Calculated properties

According to r2SCAN, phenakite-type Li2BeF4 (300 K) has a phonon thermal conductivity (κph) of 3.5 W/m·K, a lattice thermal conductivity κ_pure of isotopically pure material of 3.6 W/m·K, a κL at 100 nm grain size of 2.8 W/m·K, a lattice component of thermal diffusivity of 1.3 mm²/s, a volumetric heat capacity at constant volume of 2.81 MJ/(m³ K) and a heat-capacity-weighted anharmonic linewidth-to-frequency ratio in percent of 2.2.